{"compound": "SbPF6", "space_group": "Pm, No. 6", "method": "r²SCAN+rVV10", "C11 [GPa]": 28.0, "C12 [GPa]": 5.2, "C13 [GPa]": 16.9, "C22 [GPa]": 27.2, "C23 [GPa]": 7.3, "C33 [GPa]": 52.3}
{"compound": "La2C2F", "space_group": "C2/c, No. 15", "method": "DFT-r2SCAN", "C46 [GPa]": 0.3}
{"compound": "InGa3Sn", "space_group": "P-1, No. 2", "method": "DFT-r2SCAN", "C44 [GPa]": 24.0, "C55 [GPa]": 20.5, "C66 [GPa]": 16.2, "C14 [GPa]": -6.2, "C15 [GPa]": -0.3, "C16 [GPa]": -2.5}
{"compound": "stibioclaudetite (SbAsO3)", "space_group": "P21/c", "method": "r²SCAN+rVV10", "C44 [GPa]": 15.0, "C55 [GPa]": 23.3, "C66 [GPa]": 21.3, "C15 [GPa]": -4.4, "C25 [GPa]": 4.0, "C35 [GPa]": -2.1}
{"compound": "TaVMoIr", "space_group": "F-43m, No. 216", "method": "DFT-r2SCAN", "C11 [GPa]": 421, "C12 [GPa]": 172, "C44 [GPa]": 105}
{"compound": "La2NiPd3Ge4", "space_group": "P-4m2, No. 115", "method": "DFT-r2SCAN", "C11 [GPa]": 178, "C12 [GPa]": 65.3, "C13 [GPa]": 105, "C33 [GPa]": 150, "C44 [GPa]": 41.9, "C66 [GPa]": 26.3}
{"compound": "Ta2RuTe4", "space_group": "P-1", "method": "r²SCAN+rVV10", "C44 [GPa]": 10.1, "C55 [GPa]": 11.9, "C66 [GPa]": 15.8, "C14 [GPa]": -0.6, "C15 [GPa]": 0.6, "C16 [GPa]": 2.8}
{"compound": "C2H5KN3O4PS", "space_group": "P-1, No. 2", "method": "r²SCAN+rVV10", "C11 [GPa]": 31.0, "C12 [GPa]": 18.4, "C13 [GPa]": 13.7, "C22 [GPa]": 33.7, "C23 [GPa]": 14.6, "C33 [GPa]": 31.3}
{"compound": "Ca3Au4Al2", "space_group": "C2/m, No. 12", "method": "DFT-r2SCAN", "C44 [GPa]": 24.5, "C55 [GPa]": 27.8, "C66 [GPa]": 28.8, "C15 [GPa]": -6.2, "C25 [GPa]": -9.2, "C35 [GPa]": -12.9}
{"compound": "Sc3Hf2Co2", "space_group": "C2/m, No. 12", "method": "DFT-r2SCAN", "C11 [GPa]": 138, "C12 [GPa]": 59.7, "C13 [GPa]": 61.5, "C22 [GPa]": 151, "C23 [GPa]": 56.5, "C33 [GPa]": 139}
{"compound": "Mg6Ni5Rh", "space_group": "Cmmm, No. 65", "method": "DFT-r2SCAN", "C11 [GPa]": 193, "C12 [GPa]": 29.6, "C13 [GPa]": 83.8, "C22 [GPa]": 192, "C23 [GPa]": 84.0, "C33 [GPa]": 141}
{"compound": "KNa2BO3", "space_group": "Pmmn", "method": "DFT-r2SCAN", "C11 [GPa]": 148, "C12 [GPa]": 33.4, "C13 [GPa]": 9.3, "C22 [GPa]": 79.6, "C23 [GPa]": 36.9, "C33 [GPa]": 106}
{"compound": "RuPd4", "space_group": "I4/m, No. 87", "method": "DFT-r2SCAN", "C11 [GPa]": 251, "C12 [GPa]": 139, "C13 [GPa]": 158, "C33 [GPa]": 222, "C44 [GPa]": 99.2, "C66 [GPa]": 71.4}
{"compound": "CuNiCoF6", "space_group": "C2/c, No. 15", "method": "r²SCAN+U", "C46 [GPa]": 4.1}
{"compound": "MnPd9Al2", "space_group": "P4/mmm, No. 123", "method": "DFT-r2SCAN", "C11 [GPa]": 208, "C12 [GPa]": 155, "C13 [GPa]": 160, "C33 [GPa]": 205, "C44 [GPa]": 83.2, "C66 [GPa]": 83.7}
{"compound": "ScV6Ge6", "space_group": "P6/mmm, No. 191", "method": "DFT-r2SCAN", "C11 [GPa]": 302, "C12 [GPa]": 84.9, "C13 [GPa]": 82.8, "C33 [GPa]": 285, "C44 [GPa]": 108}